First-principles data

r2SCAN predicts that AuO (110) (I41/a) (d_slab = 7.2 Å) has a surface formation energy of 1.0 J m-2.
PBEsol gives the (110) surface of ScHfCoZn (P4mm) (9.0 Å film) a surface formation energy of 1.6 J m-2.
r2SCAN gives Ni5Ge (110) (Cmme) (d_slab = 8.1 Å) a surface formation energy of 1.8 J m-2.
HSE12s predicts that Sr2CaAu (010) (Pnma) (d_slab = 5.2 Å) (remark: doubtful: it includes the strain energy of another functional's geometry) has a surface formation energy of 0.4 J m-2.
PBEsol+D3 gives the (11-20) surface of SrCa2N2 (P-3m1) (5.9 Å film) (remark: doubtful: it includes the strain energy of another functional's geometry) a surface formation energy of 1.5 J m-2.
SevenNet-0 (machine-learned potential) gives PbSn4SeTe4 (100) (I4/mmm) (d_slab = 4.4 Å) a surface formation energy of 0.1 J m-2.
HSE06 gives TaMo (110) (P4mm) (d_slab = 4.5 Å) (remark: doubtful: it includes the strain energy of another functional's geometry) a surface formation energy of 3.1 J m-2.
HSE06 predicts that MgIr2In (110) (Fm-3m) (d_slab = 11.1 Å) (remark: doubtful: it includes the strain energy of another functional's geometry) has a surface formation energy of 1.9 J m-2.